First-principles data

| compound | space group | case | method | remark | result |
|---|---|---|---|---|---|
| NaMg₂GaO₄ | #121 | - | rSCAN | doubtful | mh* (harmonic average over directions) 7.200 m₀ |
| CaZnOS | #186 | - | PBEsol+U | - | lowest zone-centre optic mode frequency (negative when imaginary) 72.67 cm⁻¹ |
| Al₃As₂Sb | #156 | (0001)-plane biaxial strain: +2% | PBEsol | - | mean atomic volume 25.7 Å³ per atom |
| TiSi3C4 | P3m1 | at 7.5 GPa | mBEEF | - | mean atomic volume 10.5 Å³ per atom |
| D023 Pd₃In | - | (100)-plane biaxial strain: -2% | PET-MAD-S 1.6 (machine-learned potential) | - | mean atomic volume 15.7 Å³ per atom |
| NiCu₂ | #164 | under uniaxial strain of +0.75% in the [112̄0] direction | SCAN | - | density of states within about 0.2 eV of the Fermi energy 0.571 states/eV per atom; mean Fermi velocity ⟨vF⟩ 4.979 10⁵ m/s |
| Eu₂FeH₆ | #225 | (001)-plane biaxial strain: +1% | PBEsol | - | mean atomic volume 10.2 Å³ per atom |
| LaNiGe₂ | #166 | - | LDA | - | lowest zone-centre optic mode frequency (negative when imaginary) 127.2 cm⁻¹ |
| Sc₃CuO₆ | #2 | (010)-plane biaxial strain: -1.5% | r2SCAN | - | a 3.210 angstrom; lattice constant b 5.178 angstrom; unit-cell edge length c 6.506 angstrom; D_calc 4.627 g cm⁻³; average nearest-neighbor distance 1.943 angstrom; shortest Sc–X distance (X in the first shell) 2.057 angstrom |
| Al₅P₄Sb | #160 | (0001)-plane biaxial strain: +1% | r2SCAN | - | lowest zone-centre optic mode frequency (negative when imaginary) 54.19 cm⁻¹; orientation-averaged phonon thermal conductivity at room temperature 35.71 W/(m K); 300 K lattice thermal conductivity (LTC) transverse to the c axis 47.43 W/(m K); orientation-averaged phonon thermal conductivity at room temperature for isotopically pure material 36.01 W/(m K) |
| rhombohedral KNbO₃ | #160 | uniaxial [11̄00] strain of +1.5%, laterally clamped | PBEsol | - | lowest zone-centre optic mode frequency (negative when imaginary) 163.9 cm⁻¹ |
| Nb₃TaMo₄ | #123 | - | PET-MAD-S 1.6 (machine-learned potential) | - | mean atomic volume 16.8 Å³ per atom |